{"compound": "Sc2HfZr2Co2", "space_group": "P1", "system": "+1% uniaxial strain along [100]", "method": "GGA-PBEsol", "remark": "doubtful: the average over energy may be far from the value at the Fermi level itself, and can even change the other way", "density of states within about 0.4 eV of the Fermi level [states/eV per atom]": 1.131}
{"compound": "HfZrCu2Ga2", "space_group": "P-6m2", "system": "+1% uniaxial strain along [0001], other dimensions held", "method": "optB88-vdW", "density of states within about 0.4 eV of the Fermi level [states/eV per atom]": 0.679}